First-principles data

AlSiP [P3m1, No. 156] (under biaxial strain of -3% in the (0001) plane) was studied in HSE06, where its calculated bandgap energy equals 1.31 eV.
Within rSCAN, ZnTe [P6422, No. 181] is found to have a calculated bandgap energy of 0.94 eV. Measurements on ZnTe (phase not stated) find a band gap of 2.26 eV (300 K, direct; zincblende and wurtzite not distinguished).
Within HSE06, YFe2GeSi [I4mm, No. 107] (under biaxial strain of +1.5% in the (001) plane) (remark: doubtful: it relaxed to a cell whose proportions differ from the given one's by over 8%) is found to have a min. optical phonon freq. at Γ (imag. as negative) of 137.7 cm-1.
La2Ni4AsPN2 [Amm2, No. 38] was studied in r2SCAN, where its heat of formation equals -0.89 eV/atom.